Computed values

At the r2SCAN+rVV10 level, 8-layer MoSe$_2$ with AbA BcB CaC AbA BcB CaC AbA BcB stacking (site letters run upward through the stack, cations lowercase and anions uppercase) shows an out-of-plane distance between the interfacial atomic planes of layers 7 and 8 from the bottom of 3.254 Å. According to PBE0-D3(BJ)//ωB97X-D3(BJ), the gas-phase ion-pair formation e⁻ + SiCl3(NEtMe) → SiCl2(NEtMe)⁺ + Cl⁻ + e⁻ (remark: not checked against measurements) has an E$_{th}$ (thermochemical, 0 K) of 7.75 eV. According to transition-state theory on rev-vdW-DF2//r2SCAN+rVV10, the reaction N-H* + SiH3(NSi2H6) → N-SiH2(NSi2H6)* + H2 on amorphous Si$_3$N$_4$ with surface densities of 4.3 NH$_2$ and 4.3 NH per nm² (surface cell area 1.16 nm², p = 10 Pa) (remark: this method missed its lab check on sticking probabilities; a lower path may exist; an unconfirmed saddle; its edge-sharing tetrahedra may be unusually reactive; one patch of a glass that a learned potential made; the slab has a lower form; with estimated vibrations) has a log₁₀ of the net reaction rate per surface site (s⁻¹) at 150 °C, side reactions ignored of -5.5, a log₁₀ of the net reaction rate per surface site (s⁻¹) at 250 °C, side reactions ignored of -4.7, a log₁₀ of the net reaction rate per surface site (s⁻¹) at 350 °C, side reactions ignored of -4.1 and a log₁₀ of the net reaction rate per surface site (s⁻¹) at 450 °C, side reactions ignored of -3.7. At the binary-encounter-Bethe (BEB) theory on Hartree-Fock orbitals with an ωB97M-V threshold level, gaseous SiH3(NsBu2) (name: (di-sec-butylamino)silane (DSBAS)) (remark: not checked against measurements) shows an electron-impact total ionization cross section (TICS) at 8 eV of 0.00298 Å², an electron-impact total ionization cross section (TICS) at 10 eV of 0.376 Å², an electron-impact total ionization cross section (TICS) at 12 eV of 0.741 Å², an electron-impact total ionization cross section (TICS) at 15 eV of 2.78 Å², an electron-impact total ionization cross section (TICS) at 20 eV of 8.69 Å² and an electron-impact total ionization cross section (TICS) at 30 eV of 17.7 Å².